{"formula": "Mn_Sc substitutional defect at the coincidence-site interface of Al₃Sc(111) and TiN(111), the latter Ti-terminated", "case": "solute in place of Sc, 1.3 Å away from the interface plane, areal density one solute per 0.87 nm², 1:4 cell matching, rotation angle 0°, TiN in-plane strains of -3.4% and -3.4%", "xc": "r2SCAN", "remark": "not checked against measurements; an idealized interface, with no sites tried inside the TiN", "energy of the segregated solute minus that of the solute on a substitutional site in bulk Al₃Sc [eV]": -0.88}
{"formula": "W substituting for Al at the coincidence interface of Al3Sc(111) with Ta-terminated WC-type TaN(0001)", "case": "substituting for Al 1.1 Å from the interface plane, one solute atom per 0.87 nm², matched at 1:4 surface cells, rotated by 0°, TaN strained by -1.6% and -1.6%", "xc": "r2SCAN", "remark": "not checked against measurements; an idealized interface, with no sites tried inside the TaN", "energy of the segregated solute minus that of the solute on a substitutional site in bulk Al₃Sc [eV]": 0.03}